{"formula": "TiIrCuAl", "sg": "F-43m", "xc": "hybrid DFT (HSE06)", "N(E) within ~0.2 eV of EF [states/eV per atom]": 0.644, "mean magnitude of the group velocity on the Fermi surface [10⁵ m/s]": 3.655}
{"formula": "ScZrRuGa", "sg": "P4mm", "xc": "DFT-PBEsol", "N(E) within ~0.2 eV of EF [states/eV per atom]": 0.357, "mean magnitude of the group velocity on the Fermi surface [10⁵ m/s]": 3.115, "shear modulus (VRH average) [GPa]": 59.81, "E_VRH [GPa]": 155.6, "single-crystal elastic constant C11 [GPa]": 225.9, "single-crystal elastic constant C12 [GPa]": 76.96}